Calculated properties

LDA run on tetragonal HfO₂(100) (space group P4₂/nmc, tetragonal), film 7.1 angstroms in thickness finished: CBM depth below vacuum = 2.50 eV [observed: HfO2 (phase not stated): electron affinity = 2.5 eV]
HSE06@PBE run on ZnTe (space group F-43m), (110) surface, 8.7 Å film finished: CBM depth below vacuum = 3.20 eV [observed: ZnTe (F-43m): electron affinity = 3.5 eV (approximate value)]
LDA run on wurtzite AlP(101̄0) (space group P6₃mc, hexagonal), film 6.7 angstroms in thickness finished: CBM depth below vacuum = 4.18 eV
HSEsol run on CaF₂, thin (010)-oriented layer, film thickness ~7 Å finished: CBM depth below vacuum = 1.06 eV
PBE+D3(BJ) run on InGaSe2 (space group Pm), sheet, 1 layer finished: CBM depth below vacuum = 4.14 eV
HSE06@PBE run on Cs3HBr2 (space group P-6m2), (11-20) surface, 4.9 Å film finished: CBM depth below vacuum = 1.03 eV
PBEsol run on orthorhombic Cd₃SeS₂(110) (space group Cmc2₁, orthorhombic), film 12.6 angstroms in thickness finished: CBM depth below vacuum = 4.45 eV
WC run on Rh₂S₃, thin (0001)-oriented layer, thickness of about 8 Å, with substitution of the outermost Rh by In finished: CBM depth below vacuum = 4.37 eV
PBE+D3(BJ) run on monoclinic HfSn₂S₅Se (space group Cm, monoclinic), 2D slab, 2 monolayers (remark: doubtful) finished: CBM depth below vacuum = 5.46 eV
PBE+D3(BJ) run on WSSe (space group P-3m1), sheet, 4 layers finished: CBM depth below vacuum = 4.93 eV
PBEsol run on monoclinic Ge₅SSe₂Te₂(010) (space group Cm, monoclinic), film 6.0 angstroms in thickness (remark: doubtful: the cell's symmetry or starting geometry may have kept it from a lower structure) finished: CBM depth below vacuum = 4.30 eV
LDA run on trirutile MgSb₂O₆(100), film 4.7 angstroms in thickness finished: CBM depth below vacuum = 6.59 eV
PBE+U run on orthorhombic TiSiO₄(010) (space group Cmmm, orthorhombic), film 9.4 angstroms in thickness finished: CBM depth below vacuum = 6.05 eV
rev-vdW-DF2 run on rhombohedral GeBiSbTe₄ (space group R3m, rhombohedral), 2D slab, 2 monolayers (remark: doubtful) finished: CBM depth below vacuum = 4.35 eV
HSE06@PBE run on GeBiSbTeSe3, sheet (remark: doubtful) finished: CBM depth below vacuum = 4.58 eV
PBEsol run on chalcopyrite CdGeAs2 (space group I-42d), (110) surface, 6.3 Å film finished: CBM depth below vacuum = 4.78 eV
WC run on orthorhombic ordered In₀.₄Ga₀.₆P(100) (space group Imm2, orthorhombic), film 6.0 angstroms in thickness finished: CBM depth below vacuum = 4.70 eV
PBE run on CdSiAs2 (space group R3m), (11-20) surface, 8.2 Å film finished: CBM depth below vacuum = 4.53 eV [observed: CdSiAs2 (chalcopyrite, I-42d): electron affinity = 3.85 eV]
r²SCAN run on tetragonal LiScO₂(001) (space group P4₁2₁2, tetragonal), film 9.9 angstroms in thickness finished: CBM depth below vacuum = 1.29 eV
PBE run on Sc2SeTe2, sheet finished: CBM depth below vacuum = 4.91 eV
HSE06 run on trigonal ordered AlP₀.₅As₀.₅(112̄0) (space group P3m1, trigonal), film 5.9 angstroms in thickness finished: CBM depth below vacuum = 4.25 eV
r²SCAN run on trigonal Ga₂AlSb₃(112̄0) (space group P3m1, trigonal), film 6.6 angstroms in thickness finished: CBM depth below vacuum = 4.67 eV
revTPSS run on GaAl4Sb5 (space group Imm2), (100) surface, 8.7 Å film finished: CBM depth below vacuum = 4.10 eV
LDA run on trigonal YNaOS(112̄0) (space group P3m1, trigonal), film 6.4 angstroms in thickness finished: CBM depth below vacuum = 2.43 eV